At the r²SCAN level, Mo4HgPb (C2/m) (at 12 GPa) shows a total DOS at the Fermi energy of 0.623 states/eV per atom.
According to SevenNet-0 (machine-learned potential), Sr2HfTiO6 (P4/mmm) (-1% uniaxial strain along [100]) has an average volume per atom of 13.2 Å³ per atom.
According to GGA-PBE, ordered Ge₀.₅Si₀.₅O₂ (#5) has an average of the 4 shortest interatomic distances from the Ge site of 1.751 Å.
At the GGA-PBEsol level, SnSi₂Ge₃ (#44) (biaxial ε_∥ = +1.2%, (001) plane) (remark: without LO-TO splitting) shows a highest phonon wavenumber at q = 0 (without LO–TO splitting) of 390 cm⁻¹.